DFT results

CrTi2O5 (space group P-1, triclinic) by r2SCAN+U => free path beyond which half of the heat is carried at 300 K by the Boltzmann equation in r2SCAN+U 60.2 nm, share of the heat-carrying phonons' scattering that is by four-phonon collisions at 300 K by the Boltzmann equation in r2SCAN+U 3.2 %
orthorhombic Ag3Sn by DFT (r2SCAN) => resistivity at 300 K 10 μΩ cm [measured: resistivity = 12.5 μΩ cm (Cu3Ti type (oP8))]
In3Te (space group R-3m, rhombohedral) by r2SCAN+rVV10 => width of the hyperbolic range of photon energy 0.00 eV, chroma C* 1, lightness L* 87, redness a* -1, yellowness b* 0.0, least plasma energy over polarisations 6.07 eV
Mg3V2O8 (space group Cmce, orthorhombic), (1 3 0) surface plane by DFT (r2SCAN) => surface energy 0.9 J/m2
Rb2W2O7 (space group P21/c) by r2SCANh (remark: without LO-TO splitting) => highest zone-center phonon 932 cm-1
gamma-Mg2GeO4 by r2SCAN, quasi-harmonic to first order => mean linear thermal expansion at 300 K by r2SCAN 6.8 10⁻⁶/K, mean linear thermal expansion from 300 to 1000 K by r2SCAN 8.8 10⁻⁶/K, mean Grüneisen parameter at 300 K by r2SCAN 1.20, thermal pressure coefficient at 300 K by r2SCAN 3.49 MPa/K
LiAlSe2 (space group Pna2_1, orthorhombic), temperature: 300, mass of: Li, mass: 72.0 by Boltzmann equation in r2SCAN, with Li's mass set to 72 => share of the lattice thermal conductivity that is tunnelling between modes at 300 K by the Boltzmann equation in r2SCAN, with one element's mass changed 4.00 %, share of the heat-carrying phonons' scattering that is by four-phonon collisions at 300 K by the Boltzmann equation in r2SCAN, with one element's mass changed 11.0 %, free path beyond which half of the heat is carried at 300 K by the Boltzmann equation in r2SCAN, with one element's mass changed 114.2 nm, lattice thermal conductivity along a at 300 K by the Boltzmann equation in r2SCAN, with one element's mass changed 3.73 W/(m K), lattice thermal conductivity along b at 300 K by the Boltzmann equation in r2SCAN, with one element's mass changed 3.89 W/(m K), lattice thermal conductivity along c at 300 K by the Boltzmann equation in r2SCAN, with one element's mass changed 4.06 W/(m K)
Ta3Si2 (space group P4/mbm, tetragonal) by DFT (r2SCAN) => theoretical band gap 0.0 eV
Pb2TeS (space group R-3m, rhombohedral) by Meep, on r2SCAN with the gap of HSE06 => wire-grid extinction ratio at 248 nm 18.4 dB, wire-grid transmittance at 248 nm 48 %
Pb2La4ICl2 (space group P-3m1, trigonal) by rev-vdW-DF2 => magnetic moment 0.0 μB/atom
CuHg2InS4 (space group I-42m, tetragonal), temperature: 300, mass of: Hg, mass: 89.0 by Boltzmann equation in the hybrid HSE06, with Hg's mass set to 89 => share of the lattice thermal conductivity that is tunnelling between modes at 300 K by the Boltzmann equation in HSE06, with one element's mass changed 4.90 %, share of the heat-carrying phonons' scattering that is by four-phonon collisions at 300 K by the Boltzmann equation in HSE06, with one element's mass changed 36.8 %, free path beyond which half of the heat is carried at 300 K by the Boltzmann equation in HSE06, with one element's mass changed 82.7 nm, lattice thermal conductivity along a at 300 K by the Boltzmann equation in HSE06, with one element's mass changed 3.20 W/(m K), lattice thermal conductivity along b at 300 K by the Boltzmann equation in HSE06, with one element's mass changed 3.20 W/(m K), lattice thermal conductivity along c at 300 K by the Boltzmann equation in HSE06, with one element's mass changed 2.90 W/(m K)
Hf4PdC3 (space group P6_3/mmc, hexagonal), temperature: 300 by Boltzmann equation in r2SCAN => mean width of the phonons, as a share of their frequency, in r2SCAN at 300 K 1.4 %
Sr3Bi2Nb3O14 (space group P-1, triclinic) by DFT (r2SCAN) => density 5.70 g/cm³, energy above competing phases 98 meV/atom, cohesive energy 5.74 eV/atom
Ni3RhZn4 (space group Pmmm, orthorhombic) by DFT (r2SCAN) => product of λ and the phonons' mean square energy in r2SCAN, with any correction for spin-orbit coupling 36 meV², logarithmic mean energy of the phonons that couple 15.1 meV
Pd2Te3 (space group R-3m, rhombohedral) by r2SCAN+rVV10 => density 8.39 g/cm³, energy above competing phases 21 meV/atom, cohesive energy 3.62 eV/atom, states at Fermi level 0.35 per eV per atom
Ga7AlP8 (space group F-43m) by G0W0 with spin-orbit coupling => theoretical band gap 2.4 eV
ZrNb2C3 (space group P-3m1, trigonal) by isotropic Eliashberg theory in r2SCAN => superconducting temperature by isotropic Eliashberg theory in r2SCAN 8.6 K
NaMgBO3 (space group C2/c, monoclinic) by G0W0 from r2SCAN, with spin-orbit coupling where it matters, at 300 K => density-of-states mass of the holes by G0W0 2.58 mₑ
Tm2Sc3S6 (space group C2/m, monoclinic) by DFT (r2SCAN) => density 4.99 g/cm³, energy above competing phases -4 meV/atom, states at Fermi level 0.42 per eV per atom
Sr3FeSi2O8 (space group Pmc21) by r2SCAN+U (remark: without LO-TO splitting) => highest zone-center phonon 938 cm-1
Ti6ON5 (space group C2/m) by phonons alone in r2SCAN, at 300 K => mean free path of electrons at 300 K in r2SCAN 2.7 nm
CrTi4N5 (space group I4/m), double counting: fixed, bands: r2scan, kelvin: 600 by r2SCAN+DMFT at 600 K with a fixed double counting (remark: with mostly assumed scattering) => paramagnet's electronic thermal conductivity at 600 K by DMFT 19.3 W/(m K)
NaInSe2 (space group R-3m, rhombohedral) by HSE06, with r2SCAN's spin-orbit correction => theoretical band gap in the photodiode 1.79 eV
YScN2 (space group R-3m, rhombohedral) by r2SCANh, of the electrons alone, at long wavelengths => birefringence 0.011, refractive index 2.952